{"compound": "single Nb atom on a pristine 2D GaSe sheet, one monolayer thick and freestanding", "method": "rev-vdW-DF2 on r2SCAN+rVV10 geometries", "remark": "not checked against measurements; the top is a crossing of two electronic states; the highest hop lies on one face, not in the crossing", "cross-layer diffusion barrier from the global-minimum site [eV]": 2.59}
{"compound": "H transfer from H2O* to hfac* to form Hhfac* and OH* on the Ir(111) surface", "system": "Hhfac: hexafluoroacetylacetone (enol), hfac: hexafluoroacetylacetonate", "method": "rev-vdW-DF2", "oxygen-hydrogen distance in the activated complex (bond being broken) [Å]": 1.79, "O···H distance in the TS geometry (bond making) [Å]": 1.02, "imaginary frequency of the transition state (magnitude, rigid slab) [1/cm]": 54, "Bader charge on the adsorbate in the transition state (net) [e]": -1.09, "ZPE correction to Ea,fwd [eV]": -0.01}
{"compound": "bare Cu(100)", "system": "Cl atom (bonded to 4 Cu of the surface) of reacted MoO2Cl2 (split into ClMoO2 (on Cu) and Cl (on Cu)), coverage 0.99 per nm²", "method": "PBEsol ΔSCF on r2SCAN+rVV10 geometries", "remark": "not checked against measurements; other products may be lower", "Cl 2p3/2 core-electron binding energy shift (ΔCEBE) relative to Cl bound to Mo in an isolated MoO2Cl2 molecule once the adsorbate-free substrate's work function is added [eV]": -3.11}
{"compound": "gas-phase dissociative ionization e⁻ + ZrF4(NMe3) → ZrF3(NMe3) + F⁺ + 2 e⁻", "method": "ωB97M-V//ωB97X-D3(BJ)", "remark": "not checked against measurements", "thermochemical threshold Eth(0 K) [eV]": 24.23}
{"compound": "the gas-phase reaction WF5 → WF4 + F", "method": "a collision-limit estimate on CCSD(T)//PBE0-D3(BJ)", "remark": "not checked against measurements", "log10 of the upper limit to the high-pressure-limit rate constant (s⁻¹) at 200 °C": -32.2, "log10 of the upper limit to the high-pressure-limit rate constant (s⁻¹) at 300 °C": -23.7, "log10 of the upper limit to the high-pressure-limit rate constant (s⁻¹) at 400 °C": -17.8}
{"compound": "Cu2O(100) model of Cu native oxide with 5.6 bridging OH nm⁻² compared with amorphous SiO2 with 4.1 OH nm⁻²", "system": "initial uptake of tricarbonyl(trimethylenemethane)ruthenium after the inhibitor acetic acid (100 Pa; a layer with a one-molecule gap in each cell wherever it stays), partial pressure of the precursor: 10 Pa", "method": "transition-state theory on HSE06-D3(BJ)//r2SCAN+rVV10 (no better than guessing on published processes)", "remark": "r2SCAN+rVV10 missed its lab check on sticking probabilities; first steps on ideal surfaces, not a film's selectivity; one patch of a glass that a learned potential made; the limits are for a further step that takes 1 s or no time; the reference surface relaxed to a lower form; the slab has a lower form; this approach missed its lab check on selectivity; uptake on oxidised Cu is rough", "lower limit of the base-10 logarithm of the rate of uptake on oxidised Cu relative to that on SiO2 at 150 °C": -8.6, "lower limit of the base-10 logarithm of the rate of uptake on oxidised Cu relative to that on SiO2 at 250 °C": -7.6, "upper limit of the common logarithm of the ratio of the uptake rate on oxidized copper to that on SiO2 at 150 °C": -7.4, "upper limit of the common logarithm of the ratio of the uptake rate on oxidized copper to that on SiO2 at 250 °C": -3.5}
{"compound": "gas-phase dissociation Zn(OMe) → Zn + OCH3", "method": "B2GP-PLYP-D3(BJ)//ωB97X-D3(BJ)", "remark": "not checked against measurements", "D_0 [eV]": 1.19}
{"compound": "rock salt AlN with Mg on 33.3% of the cation sites and V on 16.7% of the cation sites", "system": "stress-free, one quasi-random Al24Mg16V8N48 cell", "method": "r2SCAN+rVV10", "effective coordination number of N": 5.4, "average bond length of N [Å]": 2.040}